DFT results

hexagonal Fe₆BSi₂ (#189) was studied in HSEsol, where its theoretical E_g equals 0.00 eV.
cubic BeHg₃S₄ (#215) was studied in MACE-MPA-0 (machine-learned potential), where its minimum optical phonon frequency ω_min at the Γ point (imaginary modes negative) equals 28.77 cm⁻¹.
orthorhombic Pt₂Al (#51) (-2% isotropic strain within the (100) plane) was studied in DFT (r2SCAN), where its longest Al bond length in the first coordination shell equals 3.019 Å and its out-of-plane strain normal to (100) equals 2.048 %.
Within PET-OMAD-S (machine-learned potential), tetragonal Rb₂CdGeTe₄ (#121) is found to have an E_form of -0.57 eV per atom.
tetragonal RuAl₂ (#139) was studied in hybrid DFT (HSE06) (remark: doubtful: it includes the strain energy of another functional's geometry), where its E_form equals -0.88 eV per atom.
Within hybrid DFT (HSE06), rhombohedral BaNbSb₂ (#166) (remark: doubtful: it includes the strain energy of another functional's geometry) is found to have an E_form of -0.49 eV per atom.
Within DFT-PBEsol, Rb4In4As3P (P1) is found to have a harmonic mean of the directional hole effective masses of 0.893 mₑ.
Mn5Co6Si (Immm) was studied in DFT (r2SCAN), where its E_form equals -0.27 eV per atom.
orthorhombic Hf₄CN₃ (#65) (lattice fixed to that of Ti₄CN₃) was studied in revTPSS, where its density of states within about 0.2 eV of the Fermi energy equals 0.221 states/eV per atom.
Within SevenNet-l3i5 (machine-learned potential), cubic Rb₄MoS₄ (#215) is found to have an arithmetic mean of the Voigt and Reuss shear moduli of 3.20 GPa, an E_VRH of 8.51 GPa, an elastic modulus C11 of 11.97 GPa, an elastic modulus C12 of 6.43 GPa, an elastic modulus C44 of 3.53 GPa and a VRH Poisson's ratio of 0.329.
CdHgSSe (I-4m2) was studied in DFT-PBEsol, where its E_form equals -0.38 eV per atom.
Within DFT-PBEsol, trigonal Hg₃Zn₃S₂Se₄ (#156) is found to have an E_form of -0.41 eV per atom.
Within PET-OMat-S (machine-learned potential), CsErS2 (P63/mmc) (remark: not the ground state; without LO-TO splitting) is found to have a highest phonon wavenumber at q = 0 (without LO–TO splitting) of 276 cm⁻¹.
RuFeCoGa (F-43m) was studied in PBEsol+SOC, where its theoretical E_g equals 0.00 eV.
Within DFT-PBEsol, orthorhombic Pd₃In₂ (#70) (lattice fixed to that of Au₃In₂) (remark: doubtful: it relaxed to a cell whose proportions differ from the given one's by over 8%) is found to have a density of states within about 0.2 eV of the Fermi energy of 0.409 states/eV per atom.
Within BEEF-vdW, trigonal Na₂CdSTe (#156) is found to have an electron band mass of 0.14 mₑ.
monoclinic C₁₀H₄Cl₄N₂O₂ (#15) was studied in r2SCAN+D3(BJ), where its longest C bond length in the first coordination shell equals 1.469 Å.
Within DFT-PBEsol, monoclinic In₂MnSn₂S₆ (#12) is found to have a ⟨d_NN⟩ (Sn site, 6-fold coordination) of 2.800 Å.
RhAl3 (P63/mmc) was studied in DFT-PBEsol, where its bulk modulus K equals 145 GPa.
KGaGeO4 (I-4) was studied in hybrid DFT (HSE06), where its theoretical minimum vertical band gap equals 5.480 eV.
CsPbBr3 (Cmcm) was studied in revPBE0, where its theoretical minimum vertical band gap equals 4.516 eV.
orthorhombic GaAl₅As₆ (#25) (-1.2% isotropic strain within the (001) plane) was studied in PET-OMAD-S (machine-learned potential), where its volume equals 22.6 Å^3/atom.
Within hybrid DFT (HSE06), orthorhombic La₄PdAg₃ (#25) (+0.75% isotropic strain within the (001) plane) is found to have a volume of 28.6 Å^3/atom.
Within DFT (r2SCAN), orthorhombic PtCo₄Ni₃ (#25) (remark: without LO-TO splitting) is found to have a highest phonon wavenumber at q = 0 (without LO–TO splitting) of 266 cm⁻¹.
Mg4BC (P-3m1) (P-3m1 order with 100% unlike pairs) was studied in hybrid DFT (HSE06), where its theoretical E_g equals 0.00 eV.
monoclinic HfZr₂VN₄ (#8) (uniaxially strained by +1.5% along [100], zero transverse strain) was studied in DFT (r2SCAN), where its net magnetic moment μ equals 0.00 Bohr magnetons per atom.
Within MACE-MPA-0 (machine-learned potential), cubic MgPd₂Ag (#225) is found to have a volume of 16.5 Å^3/atom.
hexagonal Ba₃As₂Sb (#189) (-2.4% isotropic strain within the (10-10) plane) was studied in GW (G0W0 from r2SCAN), where its theoretical minimum vertical band gap equals 1.338 eV.
Within DFT (r2SCAN), monoclinic Al₈N₄AsP₃ (#8) (ε_[010] = +1.5%, uniaxial) is found to have a total energy per atom referenced to zero strain of 2.092 meV per atom and a uniaxial stress (tension positive) of 3.001 GPa.
Within hybrid DFT (HSE06), monoclinic W₂Mo₂NbCrC₆ (#8) is found to have a density of states within about 0.4 eV of the Fermi energy of 0.243 states/eV per atom.
Within vdW-DF-cx, tetragonal Zn₂CdHgSe₄ (#121) is found to have a theoretical minimum vertical band gap of 0.286 eV.
Within hybrid DFT (HSE06), tetragonal Ni₂Ir₄GaAl (#123) is found to have a net magnetic moment μ of 0.53 Bohr magnetons per atom.